Calculated properties

formula, space group, method, bulk modulus [GPa]
MnFe2GeN, I4/mcm, r²SCAN, 129
LiGa4GeO8, F-43m, r²SCAN, 162
PbBi2Si3O9(TeO3), P213, r²SCAN, 65
MnCoGa2 intermetallic, Pnma, r²SCAN, 116
CaIrSi, Pnma, r²SCAN, 125
cobalt gallium oxide (Co3Ga3O8), R-3m, r²SCAN, 202
SrLa3Mn4Sn4 intermetallic, Pm, r²SCAN, 56
osmium aluminum germanide (Os4Al4Ge3), P-4c2, r²SCAN, 201